Calculated properties

We ran PBEsol on CaSn2S3 (P-3m1) and found that its hole effective mass (harmonic mean over directions) is 0.178 m0, its polycrystalline shear modulus in the Voigt-Reuss-Hill approximation is 33.62 GPa, its modulus of elasticity (Hill average) is 85.31 GPa, its C11 is 101.6 GPa and its C12 is 33.13 GPa.
We ran PBEsol+D3(BJ) on a sheet of InSe (+1.6% uniaxial strain along a shortest lattice vector, other dimensions held) (remark: doubtful) and found that its hole effective mass (harmonic mean over directions) is 3.926 m0.
When RbCdInCl6 (P312) is calculated with r2SCAN (remark: doubtful), the hole effective mass (harmonic mean over directions) is 7.478 m0.
When K2PdO2 (Cmc21) is calculated with r2SCAN, the hole effective mass (harmonic mean over directions) is 2.588 m0 and the 50th-percentile optical transition energy is 5.896 eV.
We ran vdW-DF on LaScAl2O6 (Imm2) and found that its hole effective mass (harmonic mean over directions) is 1.148 m0.
We ran rev-vdW-DF2 on GaSCl (Amm2) ((001) plane strained biaxially by +1.5%) and found that its hole effective mass (harmonic mean over directions) is 1.768 m0, its strain-induced change in total energy is 1.955 meV per atom and its average in-plane stress (σxx + σyy)/2 (tensile > 0) is 1.013 GPa.
When C3H6N10O3 (P1) (P = 6 GPa) is calculated with optB88-vdW, the hole effective mass (harmonic mean over directions) is 1.815 m0.
We ran r2SCAN on Ba2SiGeTe6 (P-1) (P-1 ordered phase, 100% dissimilar pairs) (remark: doubtful) and found that its hole effective mass (harmonic mean over directions) is 0.473 m0.